Calculated properties

PBEsol on HSE06 geometries gives Al on Si's site with added H (charge 0; 1.5 Å into the 4H-SiC from the interface at the Si face (0001) of 4H-SiC; nearest its centre are C at 0.9 Å, H at 2.0 Å and Al at 2.0 Å) in a stack of nitrided SiO2 on the polar faces of 4H-SiC (remark: atoms' shifts narrowly missed their lab check; one small model of the interface) an initial-state O 1s XPS shift produced by the defect at a single atomic site 3.4 Å from its center of -0.01 eV, an initial-state N 1s XPS shift produced by the defect at a single atomic site 3.5 Å from its center of -0.10 eV, a defect-induced Si 2p core-level binding energy shift (initial-state approximation, mean of 2 atoms at 3.5 Å from the defect centre) of -0.08 eV, an initial-state C 1s XPS shift produced by the defect at a single atomic site 3.6 Å from its center of -0.08 eV, an initial-state Si 2p XPS shift produced by the defect at a single atomic site 3.7 Å from its center of -0.11 eV and a defect-induced Si 2p core-level binding energy shift (initial-state approximation, mean of 2 atoms at 4.6 Å from the defect centre) of -0.02 eV.